Computed values

| crystal | space group | theory | formation energy [eV/atom] | measured |
|---|---|---|---|---|
| α-manganese arsenide | #194 | vdW-DF-cx | -0.2 | formation enthalpy -57.3 kJ/mol (kaneite, single crystal, 298.15 K) |
| Heusler Ru2MnSi | #225 | r2SCAN meta-GGA | -0.6 | - |
| beta-Ga2O3 | C2/m | r2SCAN+D3 | -2.1 | formation enthalpy -1083.3 kJ/mol (298 K) |
| Ba3MgTa2O9 (barium magnesium tantalate) | #164 | r2SCAN meta-GGA | -3.3 | - |